1. hydrogenated amorphous SiCN with 39 atomic percent hydrogen (simulated as Si36N22C28H54), one Ar atom, bottleneck in one cell, ring of 13 Si + 10 C + 3 N, center 1.73 Å from the closest atom of the pristine glass, closest contact d(Ar–H) = 2.40 Å: r2SCAN+rVV10 (remark: the glass is a bond-switching model; the top is approximate, as no saddle converged) site-to-site jump distance across the barrier 5.2 Å, max. net displacement of a matrix atom in the diffusion jump 0.1 Å, single-hop migration barrier from the shallower site (coarser settings) 0.80 eV, barrier height of that single hop above the lower of its two minima, at coarser numerical settings 0.83 eV
2. pristine NiAl(110), O atom (in CO; bonded to C) of reacted Ni(CO)4 (split into C3NiO3 (on Al and Ni) and CO (on Ni)), at a coverage of 1.08/nm²: PBEsol ΔSCF on r2SCAN+rVV10 geometries (remark: not checked against measurements; other products may be lower) O 1s CLS vs. C-bonded O in gas-phase Ni(CO)4 (WF of the adsorbate-free surface added) -3.08 eV
3. TiCl4 on the bare TiN(100) surface, adsorbed as the whole molecule, 0.86 per square nanometre: r2SCAN+rVV10 (remark: this method missed its lab check) E_ads (negative for stable adsorption) -4.39 eV
4. gaseous SiClBr3, name: tribromochlorosilane: PBE0-D3(BJ)//ωB97X-D3(BJ) (remark: not checked against measurements) adiabatic electron affinity 1.24 eV, vertical detachment energy of the anion 2.93 eV
5. Mo-substitutional Ba in freestanding ML 2H-MoS2: dielectric-dependent range-separated hybrid r2SCAN (remark: such values missed their lab check) trap level E_t − E_v (-/2-) 2.56 eV, trap depth E_c − E_t (-/2-) 0.19 eV, defect level ε(-1/-2) with respect to the vacuum level -4.10 eV
6. the reaction Al(C2H5)3* + RhF6* → Al(C2H5)3F* + RhF5* on Al/Rh-terminated RhAl(110): RPBE//rev-vdW-DF2 (remark: a lower minimum lies just before the saddle; the saddle is mainly another motion than the bond's breaking; further bonds break past the saddle; the top lies below the separated reactants or products) activation energy E_a (reference: reactants adsorbed separately) -0.58 eV
7. the reaction CH2N* → HCN* + H* on Ru(10-15): r2SCAN+rVV10//rev-vdW-DF2 (remark: not checked against measurements) ΔE_r (each adsorbed species calculated separately) -0.55 eV
8. gaseous CH2=CF, name: 1-fluorovinyl radical: r2SCAN-D4//ωB97X-D3(BJ) (remark: this method's mean absolute error is over its lab check's limit) adiabatic electron affinity 1.27 eV
9. MoSSe/MoSe2 van der Waals bilayer (AbA BcB, upper layer ordered Se-Mo-S from the interface), atomic planes listed from the bottom, A/B/C for anions, layers strained to share one in-plane unit cell: rev-vdW-DF2 (remark: not checked against measurements) VBM relative to the vacuum level above -6.062 eV, E_CBM w.r.t. the vacuum above the top surface -4.898 eV
10. indium substituting for aluminum at the 180-degree domain wall on (11-20) in wurtzite AlN, armchair polarity inversion boundary, 0 charge state, one defect for every 107 Å² of boundary: r2SCAN+rVV10 (remark: not checked against measurements) defect binding energy at the domain wall, where positive values favor binding 0.016 eV, energy difference between the two domains (absolute value) 0.000 eV
11. the gas-phase reaction SbH2(OiPr) → SbH3 + Me2CO: PBE0-D3(BJ) imaginary frequency of the transition state (absolute value) 922 cm-1, R_TS(C-H) for bond breaking 1.385 Å, R_TS(Sb-O) for bond breaking 2.291 Å, transition-state Sb-H bond length (bond being formed) 1.888 Å
12. gas-phase reaction Si(CH3)3(OC(CF3)(CHC(CF3)(O))) → Si(CH3)3(OC(CF3)(CHCO)) + CF3: ωB97M-V//PBE0-D3(BJ) (remark: not checked against measurements) reaction enthalpy at 298 K 346.2 kJ/mol
13. amorphous Al2O3 with 7.2 OH/nm², full inhibitor layer of trimethoxy(phenyl)silane (bound by SiPh(OMe)3 + H* → SiC8H11O2* + CH4O), grafting density 2.7 molecules/nm², 1.11 nm² simulation cell: r2SCAN+rVV10 (remark: one patch of a glass that a learned potential made; sensitive to the site; the full layer is bonded otherwise than a lone molecule; the slab has a lower form) vacuum-aligned highest occupied level of the slab -6.07 eV, conduction-band edge of the slab with respect to the vacuum level -1.49 eV
14. W (Im-3m): PBEsol + non-self-consistent spin-orbit coupling on rescaled r2SCAN geometries (remark: not checked against measurements) bulk ballistic G/A along [111] (T = 300 K) 0.869 ×10¹⁵ S/m²
15. NH3 on clean Si(111)-(2×2) with adatoms and rest atoms, adsorbed as the whole molecule, 0.65 per square nanometre: r2SCAN+rVV10 (remark: this method missed its lab check) E_ads (negative for stable adsorption) -0.88 eV
16. monoclinic (P21/c) ZrO2 with Y on 12.5% of the cation sites and Ta on 12.5% of the cation sites, stress-free, one quasi-random Zr24Y4Ta4O64 cell: DFT (PBEsol) (remark: not checked against measurements) shortest edge length of the pseudo-cubic unit cell 5.137 Å, intermediate-length cell edge in the pseudocubic setting 5.226 Å, longest pseudocubic lattice constant 5.298 Å
17. Hf0.5Zr0.5O2:Sc (Pca2₁, 6.25% cation-site substitution, 1.56% of O sites vacant for charge balance), (001) film with ε_xx = ε_yy = +2% in the film plane, one Hf15Zr15Sc2O63 SQS supercell, homogeneous reversal, former spacer layers carrying the polarization afterwards and former polar layers acting as spacers: r2SCAN+rVV10 mean anion displacement between the two polarization states, relative to the cations 0.499 Å, effective anion charge averaged over the switching path -1.88 e
18. amorphous InGaZnO_x (In/Ga/Zn molar ratio 2/2/1), O atom (bonded to 1 In and 2 Ga; 3.89 Å from the defect) at interstitial H (charge +1; as a hydroxyl; nearest metals Ga at 2.4 Å, In at 2.5 Å, Ga at 2.7 Å, Ga at 2.8 Å and In at 3.2 Å): LAK on r2SCAN geometries (remark: such values missed their lab check; a learned potential made the glass) ¹⁷O NMR quadrupolar coupling parameter C_Q 4.13 MHz
19. cubic boron nitride (#216), vacancy–vacancy complex (VB–VN), charge +2, spin 1, about C3v symmetry, nucleus: B with 4 N at 1.52 to 1.58 Å, 1.52 Å from the atom with the most spin, mean of 6 alike: HSE06 hybrid DFT (remark: in a test radical the isotropic part was over 25% off the all-electron value) smallest-magnitude ¹¹B A-tensor principal component -4.45 MHz, ¹¹B principal hyperfine component A_2 (intermediate in magnitude) -8.54 MHz, principal ¹¹B hyperfine coupling constant with the largest absolute value -9.32 MHz, core spin-polarisation contribution to the ¹¹B Fermi contact term 0.56 MHz
20. substrate-free Hf0.5Zr0.5O2 film 8 cation layers thick, cut parallel to the (110) plane of the tetragonal P42/nmc crystal, indexed with a = 3.6 Å, b = 3.6 Å, c = 5.2 Å, Hf and Zr on alternating planes, each surface with 2 × (2 F in place of one O) per 26 Å²: r2SCAN+rVV10 (remark: not checked against measurements; it may have no barrier to the lower form; only metastable; the k-mesh can miss a band edge) depth of the valence band maximum below the higher of the two surface vacuum levels 8.01 eV, IE (lower-E_vac face) 7.94 eV, higher-vacuum-level-side electron affinity 3.39 eV, EA (lower-vacuum-level face) 3.31 eV, calculated VBM–CBM gap (counting any surface states) 4.63 eV
21. reaction W(CO)(NH3)(g) + e⁻ → W(NH3)⁺(g) + CO(g) + 2e⁻: B2GP-PLYP-D3(BJ)//ωB97X-D3(BJ) (remark: not checked against measurements) thermochemical threshold E_th(0 K) 7.64 eV
22. F/NH-terminated amorphous Si3N4 (4.3 F nm⁻², 4.3 NH nm⁻²), reaction RuO4 → RuO4* (with its Ru=O added across a bond of the surface's Si, which opens), simulation cell cross-section 1.16 nm²: optB88-vdW//r2SCAN+rVV10 (remark: r2SCAN+rVV10 missed its lab check on barriers; its edge-sharing tetrahedra may be unusually reactive; one patch of a glass that a learned potential made; the slab has a lower form) activation barrier relative to the adsorbed state 0.99 eV, E_TS − E(separated reactants) 0.37 eV
23. SiCl on the Si-terminated C49-TiSi2(021) surface (a < c < b): rev-vdW-DF2 minimum Si-Si bond length between adsorbate and surface 2.51 Å, nearest surface Ti distance from adsorbate Si 2.68 Å, intramolecular Si–Cl bond length of the adsorbed species 2.09 Å
24. gas-phase dissociative electron attachment e⁻ + GaH(OMe)2 → Ga(OMe)2⁻ + H: PBE0-D3(BJ)//ωB97X-D3(BJ) (remark: not checked against measurements) thermochemical threshold E_th(0 K) 1.12 eV
25. gas-phase reaction Ta(iBu)F4 → TaF4 + iBu: PBE0-D3(BJ) Ta-C bond length to the leaving ligand in the reactant 2.122 Å, summed Wiberg-Mayer bond order to the departing ligand 0.94, compliance-based force constant of the bond that breaks 226 N/m, total Bader charge of the departing ligand in the reactant complex -0.32 e, vertical electronic dissociation energy (unrelaxed fragments) 359 kJ/mol
26. OH⁻-induced splitting of In(OH)2(H2O)-PH2 (InP model cluster) at its In–P bond under aqueous conditions, 3 additional explicit water molecules, 1 M etchant, hydrolysis: ωB97M-V/C-PCM//B3LYP-D4 (remark: this method missed its lab check; the metal has fewer neighbors than in many solids, so may react far more easily than its film; the metal may hold too few waters; ωB97M-V's barriers on metals are below measured ones) Gibbs free energy barrier at 25 °C (largest rise from the reactants or any preceding minimum) 127.1 kJ/mol, log10 of the per-bond transition state theory rate in s⁻¹ at 25 °C in 1 M etchant -9.5
27. CH3CH2C(C)(O)CHCHC adsorbed on the Rh (211) facet: RPBE//rev-vdW-DF2 (remark: the same calculation in rev-vdW-DF2 missed its lab check) E_f [CH4(g)/H2O(g)/H2(g) reference] 9.07 eV
28. amorphous AlN, one He atom, at one cell's lowest site, centred 2.1 Å from the nearest atom of the undisturbed glass, closest contact He to Al 2.53 Å: r2SCAN on r2SCAN+rVV10 geometries (remark: not checked against measurements; a learned potential made the glass; bonds of the glass change) dissolution energy (referenced to the free gas, negative if favorable) 0.45 eV
29. amorphous InGaO_x (In/Ga = 1/1), O atom (bonded to 2 In and 1 Ga; 2.56 Å from the defect) at interstitial H (charge -1; as H on metal; nearest metals Ga at 1.6 Å, Ga at 2.0 Å, Ga at 2.8 Å, In at 3.2 Å and In at 3.2 Å): r2SCAN meta-GGA (remark: such values missed their lab check; a learned potential made the glass; usually not the lowest form at this charge) ¹⁷O NMR quadrupolar coupling parameter C_Q 5.45 MHz, electric field gradient asymmetry parameter 0.21
30. gas-phase reaction SiCl(CH3)3 + C6H5OH → Si(CH3)3(OC6H5) + HCl, second reactant: a molecular model of a phenolic hydroxyl; surface modeled: an oxidised carbon mask, or a resist: ωB97X-D3(BJ) newly formed Si–O bond distance in product 1 1.67 Å, MBO of the newly formed Si–O bond in product 1 1.07, Hirshfeld partial charge on the Si atom of the first product 0.44 e, new H–Cl bond length in the second product 1.28 Å, BO_Mayer(H–Cl) of the new bond in product 2 0.99
31. low-density non-crystalline InGaZnO4 (mass density 5.53 g/cm³), O atom (bonded to 2 In and 1 Ga; 2.76 Å from the defect) at an O vacancy holding one H (charge +1; as H on metal; the missing O was bonded to 3 In and 1 Ga; nearest metals Ga at 1.9 Å, In at 2.5 Å, In at 2.5 Å, In at 2.6 Å and Ga at 3.3 Å): r2SCAN meta-GGA (remark: not checked against measurements; a learned potential made the glass; without the cell's charged background, about 0.2 eV higher per unit of positive charge; with the core hole its sign may differ) initial-state oxygen 1s core-electron binding energy minus its mean value in the film without defects 0.20 eV, ΔE_B(O 1s, initial state) with respect to the same site in the defect-free cell 0.25 eV
32. amorphous InGaZnO_x (In/Ga/Zn molar ratio 3/1/1), O atom (bonded to 3 In at 2.03 to 2.15 Å), defect-free, melt-quenched sample 4: r2SCAN meta-GGA (remark: such values missed their lab check; a learned potential made the glass) ¹⁷O NMR quadrupolar coupling parameter C_Q 5.39 MHz, electric field gradient asymmetry parameter 0.54